Simulation summary

## α-cristobalite SiO2(101) slab bearing 4.9 single silanols (≡Si-OH) per square nanometer of surface, band of the Si-O stretch of OH bonded to Hf and Si (one mode per cell) at the reacting site after the step O-HfCl3* + MeOH → O-HfCl2(OMe)* + HCl (earlier: HfCl4 binds at O-H and loses Cl as HCl), 1.6 nm² cell
rev-vdW-DF2 results
remark: the product may have lower forms
average length of the stretching bonds: 1.682 angstrom

## cubic Y2O3 (Ia-3), Fe on Y's site, charge +2, spin 3/2, on the Y site with 6 O at a mean 2.28 Å, about S6 symmetry
r²SCAN on HSE06 geometries results
spin population summed over all Fe atoms: 2.86 electrons
spin population summed over all O atoms: 0.11 electrons
spin population summed over all Y atoms: 0.03 electrons

## tetragonal dititanium nitride (Ti2N) (P4_2/mnm), vacancy-assisted zirconium migration, on Ti's site, paired with a vacancy of Ti
optB86b-vdW on r²SCAN geometries results
remark: not checked against measurements
binding energy of the solute–vacancy pair (positive values mean binding): 0.18 eV

## baddeleyite (zirconium oxide), lanthanum-hafnium pair (La_Zr–Hf_Zr), charge -1, atom: O with 2 Zr at 1.98 to 2.09 Å and 1 La at 2.26 Å, 2.3 Å from the defect
r²SCAN ΔSCF results
remark: such values missed their lab check
oxygen 1s core-electron binding energy minus its value at the same site in the defect-free lattice: -0.48 eV
O 1s XPS chemical shift vs. the mean of all oxygen sites in the defect-free crystal: -0.70 eV
initial-state term of ΔEB(O 1s) (defective minus perfect crystal, same site): -0.51 eV
screening contribution to the O 1s binding-energy shift with respect to the corresponding site in the pristine crystal: 0.03 eV

## fluorinated monoclinic ZrO2(-111), with 18.0 F per nm², reaction Zr(hfac)3* + F* + Hhfac(g) → Zr(hfac)4* + HF(g) at a top Zr atom (originally bonded to 6 F; already out on the surface, 6.4 Å from its lattice site), in a rebuilt form of the surface, 1.33 nm² cell
r²SCAN+rVV10 results
remark: not checked against measurements; crowded by its periodic images; the last uptake includes an O atom's return to its site; the surface has many rebuilt forms, and lower ones may exist; the surface is metastable, as it has a lower form
ligand-uptake reaction energy: 0.40 eV

## h-boron nitride (P6_3/mmc), silicon-aluminum pair (Si_B–Al_B), at the measured lattice, charge -1, atom: N with 1 B at 1.40 Å, 1 Si at 1.72 Å and 1 Al at 1.74 Å, 1.7 Å from the defect
PBEsol ΔSCF on r²SCAN geometries results
remark: such values missed their lab check
N 1s core-level shift relative to the perfect crystal: -2.54 eV

## Ga2O3 in the amorphous phase, O atom (bonded to 3 Ga; 2.79 Å from the defect) at an O vacancy (charge +2; the missing O was bonded to 3 Ga; nearest metals Ga at 1.8 Å, Ga at 2.5 Å, Ga at 2.5 Å, Ga at 2.5 Å and Ga at 3.1 Å)
LAK on r²SCAN geometries results
remark: such values missed their lab check; a learned potential made the glass; includes a lasting rearrangement of the glass
¹⁷O quadrupolar coupling constant C_Q: 4.96 MHz

## reaction Si2Cl6* → 2 SiCl3* on Si-terminated C54-TiSi2(111) precovered with 8.8 CH3 per nm², 1.36 nm² cell
harmonic transition-state theory on r²SCAN+rVV10//rev-vdW-DF2 results
remark: the same calculation in rev-vdW-DF2 missed its lab check on clean surfaces' barriers; the surface itself rearranges; the layer rearranges into a higher form than its reference, and a lower one may exist; may include a further rebuilding of the surface; only an estimate, as no saddle converged; may be too fast, as any rise to the separated fragments isn't counted
log₁₀ of the forward rate constant kf (s⁻¹) at 200 °C: -38.1
log₁₀ of the forward rate constant kf (s⁻¹) at 300 °C: -29.4
log₁₀ of the forward rate constant kf (s⁻¹) at 400 °C: -23.3
log10 of the reactive sticking coefficient at 300 °C, neglecting site blocking by the layer: -42.8

## fluorinated monoclinic HfO2(-111) with a surface F density of 18.3 × 10¹⁴ cm⁻², C atom (bonded to 3 H and Si; one of 3 alike) of intact adsorbed SiMe3(OMe), coverage 0.76 per nm²
PBEsol ΔSCF on r²SCAN+rVV10 geometries results
remark: its lab check passed, but had no case like this; the surface is metastable, as it has a lower form; a bond of the surface opens
C 1s core-level binding energy (CLBE, from the surface's pre-adsorption vacuum level, aligned to one measured peak): 290.82 eV

## amorphous In-Zn-O with In:Zn = 2:1, Zn atom (bonded to 4 O at 1.86 to 2.09 Å), defect-free, quenched sample 6
r²SCAN with semicore states results
remark: such values missed their lab check; a learned potential made the glass
⁶⁷Zn quadrupolar coupling constant C_Q: 26.3 MHz

## W(111)/w-Al0.86B0.14N(0001)/W(111) capacitor in short circuit, 8 cation planes thick, ordered alloy with zigzag chains of the rarer cation, bcc W strained to fit the film, abrupt single-domain model
PBEsol on r²SCAN+rVV10 geometries results
remark: the same calculation in r2SCAN+rVV10 missed its lab check; includes any change in the interface's bonding
change in the interfacial barrier EC − EF on ferroelectric switching (P away from minus toward the electrode): 0.62 eV

## normal Hf-O bond at the orthorhombic HfO2(100)/amorphous SiO2 interface, 0.6 Å into the orthorhombic HfO2 from interface 1, total charge 0, reaction: Hf-O + H2O → Hf-OH + H-O
RPBE results
remark: one path at one site in one model; not checked against measurements
formation energy of the initial state from the neutral site and gas-phase H2O: 0.01 eV
ΔEFS vs. neutral site + H2O(g): 0.63 eV

## La2O3(0001) (hexagonal, hydroxylated, 10.0 OH/nm²), O atom (in CH4AlO; bonded to H and Al, and to La of the surface; accepting 2 H bonds from O) of the adsorbed product of the step O-AlMe2* + H2O → O-AlMe(OH)* + CH4 (earlier: AlMe3 monomer binds at O-H and loses Me as CH4), coverage 0.83 per nm²
PBEsol ΔSCF on r²SCAN+rVV10 geometries results
remark: not checked against measurements; one of several forms of this termination; the surface is metastable, as it has a lower form; the product may have lower forms; a little less sure, as it converged slowly
O 1s chemical shift referenced to the oxygen atom bonded to 2 H in the free H2O molecule: -3.99 eV

## amorphous indium gallium zinc oxide with an atomic ratio of In:Ga:Zn = 2:3:1, O atom (bonded to 1 In and 2 Ga; 2.73 Å from the defect) (the higher in coupling of 2 such) at an O vacancy holding two H (charge +2; as one H on metal and a hydroxyl; the missing O was bonded to 1 In, 2 Ga and 1 Zn; nearest metals Ga at 1.8 Å, Ga at 2.3 Å, In at 2.4 Å, Zn at 2.8 Å and Ga at 3.4 Å)
LAK on r²SCAN geometries results
remark: such values missed their lab check; a learned potential made the glass
¹⁷O quadrupolar coupling constant C_Q: 3.87 MHz

## initial intermediate of aqueous acid hydrolysis with H3O⁺ of the Si-O bond in SiF3-OSi(OH)3, a cluster model for SiO2, 6 further explicit waters, etchant at 1 mol/L, associative path; at this point: adduct
ωB97M-V/SMD//B3LYP-D4 results
Si–O(leaving group) Wiberg bond index: 0.67
IAO atomic charge at the Si centre: 2.01 e
IAO atomic charge on the departing O atom: -1.02 e

## Mn at the Cu(111)/B1-TaN(111) CSL interface (Ta termination), one solute atom per 0.72 nm², matched at 13:9 surface cells, rotated by 13.9°, TaN strained by -2.3% and -2.3%
DFT-PBEsol results
remark: not checked against measurements; an idealized interface, with no sites tried inside the TaN; the partner has distorted
energy change on moving the solute from a substitutional site in bulk Cu to the most stable segregation site: -0.07 eV

## the reaction MoOF4* → MoOF3* + F* on Mo(110) precovered with 14.3 Al per nm², 1.12 nm² cell
rev-vdW-DF2 results
remark: this method missed its lab check on clean surfaces' barriers; an adsorbed state may be short-lived; it may split as it lands
reaction barrier measured from the adsorbed reactant: 0.22 eV

## MgO (Fm-3m), Ga on Mg's site, charge 0, spin 1/2, about Oh symmetry, nucleus: O with 6 Mg at 2.10 to 2.11 Å, 4.71 Å from the atom with the most spin, mean of 24 alike
r²SCAN on HSE06 geometries results
remark: this charge is never the stable one
¹⁷O NQCC: 0.12 MHz
Voronoi spin population of the atom: 0.002 electrons

## wurtzite gallium mononitride (P6_3mc), manganese-indium pair (Mn_Ga–In_Ga), charge +2, spin 1, about C1 symmetry
hybrid DFT (HSE06) results
spin population summed over all Ga atoms: 0.10 electrons
spin population summed over all In atoms: 0.01 electrons
spin population summed over all Mn atoms: 2.22 electrons
spin population summed over all N atoms: -0.33 electrons

## 4H-SiC(0001) terminated by one H per top-layer Si atom, after adsorption of 3.1 HCl nm⁻², reaction HCl(g) → HCl(surface, split or whole), 0.98 nm² cell
rev-vdW-DF2//r²SCAN+rVV10 results
remark: r2SCAN+rVV10 missed its lab check on metals; a rebuilt layer, which a real surface needn't reach; on the hexagonally stacked one of this polytype's two terraces
avg. reaction energy, zero to current coverage: -0.56 eV
avg. reaction energy, initial coverage 2.0 nm⁻², final coverage as stated: -0.65 eV

## the gas-phase dissociative electron attachment e⁻ + GaMe(OSiMe3) → Ga(OSiMe3) + CH3⁻
CCSD(T)//ωB97X-D3(BJ) results
remark: not checked against measurements
thermodynamic threshold energy at 0 K: 0.70 eV

## bare TiN(100) surface, ordered monolayer of the sulfonic acid C6H6O3S (R-SO3H → RSO3* + ½ H2, R = phenyl)
rev-vdW-DF2 results
remark: not checked against measurements; a small difference, which magnifies errors
ΔE per added molecule (3.20 → 3.74 molecules/nm², ΔE < 0 favorable): -1.8 eV
ΔE per added molecule (3.74 → 4.48 molecules/nm², ΔE < 0 favorable): -2.0 eV

## Si-Ge bond oxidation by H2O2 + NH3 in water (SiGe, cluster model SiH3-GeH3), 3 further explicit waters, etchant at 1 mol/L, its parts already together, multistep oxidation
ωB97M-V/SMD//B3LYP-D4 results
remark: this method missed its lab check; the change with temperature is unreliable; ωB97M-V's barriers for Ge and SiGe are far above those from measured etch rates
Gibbs free energy of activation ΔG‡ at 80 °C for the greatest climb from the reactants or any previously reached minimum: 91.5 kJ/mol
log10 of the Eyring rate constant per bond (s⁻¹) at 80 °C and 1 M preassociated etchant: -0.7

## protolytic elimination of C2H6 from Ga(C2H5)2(CH3O) + CH3OH to form Ga(C2H5)(CH3O)2 in the gas phase
transition-state theory with Eckart tunneling on ωB97M-V//ωB97X-D3(BJ) results
remark: this method missed its lab check on rates
log₁₀ of the second-order rate constant (cm³ molecule⁻¹ s⁻¹) in the infinite-pressure limit at 100 °C: -21.4
log₁₀ of the second-order rate constant (cm³ molecule⁻¹ s⁻¹) in the infinite-pressure limit at 200 °C: -20.1
log₁₀ of the second-order rate constant (cm³ molecule⁻¹ s⁻¹) in the infinite-pressure limit at 300 °C: -19.2
log₁₀ of the second-order rate constant (cm³ molecule⁻¹ s⁻¹) in the infinite-pressure limit at 400 °C: -18.4

## bare Cu2O(111) surface, surface Cu atom (bonded to H and O, and to Si of the adsorbate; 0.7 Å below the adsorbate-free surface's top heavy atom) beside reacted trisilylamine (split into H8NSi3 (on Cu and O) and H (on Cu)), coverage 0.81 per nm²
r²SCAN on r²SCAN+rVV10 geometries results
remark: another termination may be more stable; the surface is metastable, as it has a lower form; other products may be lower
initial-state Bader charge of Cu (no core hole): 0.46 e
QTAIM charge of Cu in the presence of the core hole, including the hole's charge: 0.99 e

## bare β-Si3N4(0001), C atom (bonded to 3 H and Pt; C-Pt 1.99 Å) of intact adsorbed Pt(MeCp)Me3, coverage 0.67 per nm²
r²SCAN ΔSCF on r²SCAN+rVV10 geometries results
remark: its lab check passed, but had no case like this; the surface is metastable, as it has a lower form; partly dissociated, with a bond stretched by over 18%; at best metastable, as a reacted form is lower
C 1s core-level binding energy (CLBE, from the surface's pre-adsorption vacuum level, aligned to one measured peak): 290.92 eV

## near-interface La_Al in an a-Al2O3/a-InGa3Zn2O8 stack, 0.4 Å into the amorphous InGa3Zn2O8 from interface 1, at a site bonded to 5 O
hybrid DFT (HSE06) results
remark: one site in one model; a metastable level; the glass itself may hold the carrier; includes a wider rearrangement of the stack; involves a charge at which the stack's own anions bond to each other; not converged with the cell's size
(+2/+1) charge transition level above the VBM of amorphous InGa3Zn2O8: 2.61 eV
CTL (+2/+1) depth below the a-InGa3Zn2O8 CBM: 0.25 eV
(+2/+1) charge transition level above the VBM of amorphous Al2O3: 2.35 eV
CTL (+2/+1) depth below the a-Al2O3 CBM: 3.08 eV

## SiHOCH3* → CH3O* + SiH* on the Si-terminated ZrSi2(021) surface (c < a < b)
harmonic transition-state theory on RPBE//rev-vdW-DF2 results
log₁₀ of the forward rate constant kf (s⁻¹) at 200 °C: 9.5
log₁₀ of the forward rate constant kf (s⁻¹) at 300 °C: 10.2
log₁₀ of the forward rate constant kf (s⁻¹) at 400 °C: 10.7
log10 of the backward rate constant in site⁻¹ s⁻¹ at 300 °C and unit coverages: 1.7

## a P vacancy near the interface of HfO2 on In-terminated InP(001), 8.0 Å into the InP from interface 1, the upper cation-terminated (001) face of InP against HfO2, at a site bonded to 4 In
hybrid DFT (HSE06) results
remark: one site in one model; a metastable level; not converged with the cell's size; this method missed its lab check
(+2/+1) charge transition level above the VBM of amorphous HfO2: 1.80 eV
CTL (+2/+1) depth below the a-HfO2 CBM: 3.75 eV
(+1/0) charge transition level above the VBM of InP: 1.18 eV
E_CBM(InP) − ε(+1/0): 0.15 eV
(+1/0) charge transition level above the VBM of amorphous HfO2: 2.97 eV
CTL (+1/0) depth below the a-HfO2 CBM: 2.58 eV

## SiO2 on Si(001), added O atom (bonded to 2 Si at 1.64 to 1.65 Å with an angle of 136°; 0.7 Å into the Si from the interface) at a Si dangling bond (backed by three Si, a model of the Pb1 centre) with added O (charge 0; spin moment 1 μB; 0.6 Å into the Si from the interface) in a stack
hybrid DFT (HSE06) results
remark: one small model of the interface; the defect has rebonded away from its first site
IAO partial charge on O in the ground state: -0.88 e

## α-aluminium oxide, vacancy-yttrium pair (V_O–Y_Al), charge -1, spin 1/2, about C1 symmetry, nucleus: O with 4 Al at 1.83 to 1.98 Å, 3.15 Å from the atom with the most spin
PBEsol on HSE06 geometries results
¹⁷O A_iso: -41.0 MHz
axial component of the ¹⁷O hyperfine tensor, (A∥ − A_iso)/2: -3.57 MHz
¹⁷O NQCC: 1.91 MHz
Voronoi spin population of the atom: 0.035 electrons

## orthorhombic palladium monosilicide (PdSi) (Pnma), freestanding 1.23-nm-thick (001)-oriented thin film, 16 atomic layers, both faces Si-terminated and cut 0.73 Å above the next Pd layer, 300 K, current along [100]
DFT (r2SCAN) results
remark: not checked against measurements
ballistic conductance per unit width at E − EF = -0.2 eV: 5.03 G₀/nm
ballistic conductance per unit width at E − EF = -0.1 eV: 5.18 G₀/nm
ballistic conductance per unit width at E − EF = +0.1 eV: 8.31 G₀/nm
ballistic conductance per unit width at E − EF = +0.2 eV: 8.53 G₀/nm